DFT results

formula & space group & case & functional & result \\
\hline
NiCu & Pmma & on the lattice of PtCu & r2SCAN & average nearest-neighbor distance 2.587 Å; mean bond length between the Ni site and its 12 nearest neighbours 2.669 Å \\
rhombohedral ordered HgSi0.25Ge0.75 & R3m & in the Sn4SiGe3 lattice & r2SCAN & average nearest-neighbor distance 2.694 Å; mean bond length between the Hg site and its 4 nearest neighbours 2.942 Å \\
tetragonal Sr2OPo & P4/nmm & +1.5% shear deformation between [001] and [110] & r2SCAN & average nearest-neighbor distance 2.671 Å; minimum distance from Po to its nearest neighbors 3.422 Å; largest Po–ligand distance in the first coordination shell 4.088 Å \\
trigonal AuPt2 & P-3m1 & in the IrPt2 lattice & r2SCAN & average nearest-neighbor distance 2.740 Å; mean bond length between the Au site and its 12 nearest neighbours 2.774 Å \\
Hg4SSe3 & P3m1 & on the lattice of Cd4SSe3 & r2SCAN & average nearest-neighbor distance 2.614 Å; mean bond length between the Hg site and its 4 nearest neighbours 2.630 Å \\
Ag2CuAl3 & Cmmm & on the lattice of Ru2CuAl3 & r2SCAN & average nearest-neighbor distance 2.517 Å; mean bond length between the Ag site and its 14 nearest neighbours 2.760 Å \\
rhombohedral Li4SrAs2 & R-3m & in the Li4SrP2 lattice & PBEsol & average nearest-neighbor distance 2.594 Å; mean bond length between the As site and its 7 nearest neighbours 2.590 Å \\
tetragonal Be2Zn3S4Se & I-4m2 & +3.6% shear deformation between [100] and [001] & r2SCAN & average nearest-neighbor distance 2.236 Å; minimum distance from Be to its nearest neighbors 2.140 Å; largest Be–ligand distance in the first coordination shell 2.267 Å \\
monoclinic Rb2GeSeTe & P2_1/m & in the K2GeSeTe lattice & PBEsol & average nearest-neighbor distance 2.822 Å; mean first-shell distance at the Rb site 3.388 Å \\
rhombohedral Cd3PbSe4 & R3m & in the Cd3HgSe4 lattice & HSE06 & average nearest-neighbor distance 2.634 Å; mean bond length between the Pb site and its 4 nearest neighbours 2.868 Å \\
orthorhombic ordered In0.25Ga0.25Al0.5N & Amm2 & biaxially strained by -1.5% in the (001) plane, cell otherwise fixed & r2SCAN & average nearest-neighbor distance 1.909 Å; minimum distance from In to its nearest neighbors 2.075 Å; largest In–ligand distance in the first coordination shell 2.095 Å \\
trigonal GaAlWO6 & P-31c & in the InAlWO6 lattice & r2SCAN & average nearest-neighbor distance 1.959 Å; mean bond length between the Ga site and its 6 nearest neighbours 2.120 Å \\
rhombohedral H4PbNCl3 & R3 & +3.38% shear deformation between [1-100] and [0001] & r2SCAN & average nearest-neighbor distance 1.637 Å; minimum distance from Cl to its nearest neighbors 2.250 Å; largest Cl–ligand distance in the first coordination shell 2.268 Å \\
Hf3VSi4 & Pmmm & on the lattice of Ti3VSi4 & r2SCAN & average nearest-neighbor distance 2.557 Å; mean bond length between the Hf site and its 12 nearest neighbours 2.728 Å \\
RbBa2TaO5 & Immm & on the lattice of RbSr2TaO5 & r2SCAN & average nearest-neighbor distance 2.197 Å; mean bond length between the Ba site and its 7 nearest neighbours 2.623 Å \\
trigonal Ca3Cd2Cu2As4 & P-3m1 & in the Ca3Mg2Cu2As4 lattice & r2SCAN & average nearest-neighbor distance 2.676 Å; mean bond length between the Cd site and its 7 nearest neighbours 2.866 Å \\
tetragonal In2PdNi & P4/mmm & +2.25% shear deformation between [001] and [100] & r2SCAN & average nearest-neighbor distance 2.741 Å; minimum distance from Ni to its nearest neighbors 2.741 Å; largest Ni–ligand distance in the first coordination shell 2.800 Å \\
rhombohedral NaCoF6 & R-3 & - & r2SCAN & average nearest-neighbor distance 1.817 Å; mean bond length between the Co site and its 6 nearest neighbours 1.747 Å \\
monoclinic KNa2TlBrCl3 & Pm & biaxially strained by +3% in the (001) plane, cell otherwise fixed & HSE06 & average nearest-neighbor distance 3.025 Å; minimum distance from Br to its nearest neighbors 3.071 Å; largest Br–ligand distance in the first coordination shell 3.319 Å \\
Cr2InGaO6 & Pm & - & PBEsol & average nearest-neighbor distance 1.937 Å; b-axis lattice constant 3.105 Å; mean bond length between the Cr site and its 6 nearest neighbours 2.002 Å \\
orthorhombic GeSi5C6 & Pmm2 & in the SnSi5C6 lattice & r2SCAN & average nearest-neighbor distance 1.923 Å; mean bond length between the Ge site and its 4 nearest neighbours 1.996 Å \\
SnTiO3 & P21/m & on the lattice of PbTiO3 & r2SCAN & average nearest-neighbor distance 1.906 Å; mean bond length between the Sn site and its 5 nearest neighbours 2.473 Å \\
tetragonal CuPO2 & I-42d & in the CuBO2 lattice & r2SCAN & average nearest-neighbor distance 1.727 Å; mean bond length between the P site and its 4 nearest neighbours 1.699 Å \\
Cd3HgTl4Cl4 & I-42m & +2.4% biaxial strain in the (001) plane, other dimensions held & r2SCAN & average nearest-neighbor distance 3.056 Å; minimum distance from Hg to its nearest neighbors 3.157 Å; largest Hg–ligand distance in the first coordination shell 3.157 Å \\
trigonal LaZrCu2Sb2 & P-3m1 & in the LaZrPd2Sb2 lattice & r2SCAN & average nearest-neighbor distance 2.835 Å; mean bond length between the Cu site and its 7 nearest neighbours 2.836 Å \\
tetragonal SnSSe & I4_1md & uniaxial ε_[110] = +1.5%, ε⊥ = 0 & r2SCAN & average nearest-neighbor distance 2.628 Å; minimum distance from S to its nearest neighbors 2.595 Å; largest S–ligand distance in the first coordination shell 2.614 Å \\
Cu2MnSnS4 & I-4 & on the lattice of Cu2MgSnS4 & PBEsol & average nearest-neighbor distance 2.329 Å; mean bond length between the Mn site and its 4 nearest neighbours 2.381 Å \\
orthorhombic LuNbGe4 & Amm2 & in the LuHfGe4 lattice & r2SCAN & average nearest-neighbor distance 2.689 Å; mean bond length between the Nb site and its 10 nearest neighbours 2.862 Å \\
monoclinic ordered Cs2CaTe1.5S0.5 & Cm & +3% shear deformation between [001] and [010] & r2SCAN & average nearest-neighbor distance 3.190 Å; minimum distance from Te to its nearest neighbors 3.032 Å; largest Te–ligand distance in the first coordination shell 3.082 Å \\
tetragonal NbPt & P4/mmm & in the NbRh lattice & r2SCAN & average nearest-neighbor distance 2.786 Å; mean bond length between the Pt site and its 12 nearest neighbours 2.808 Å \\
trigonal MgCdSnS3 & P3m1 & biaxially strained by +1% in the (11-20) plane, cell otherwise fixed & HSE06 & average nearest-neighbor distance 2.727 Å; minimum distance from Mg to its nearest neighbors 2.657 Å; largest Mg–ligand distance in the first coordination shell 2.702 Å \\
tetragonal Ti2PdAu3 & P4mm & in the Zr2PdAu3 lattice & r2SCAN & average nearest-neighbor distance 2.835 Å; mean bond length between the Ti site and its 10 nearest neighbours 2.895 Å \\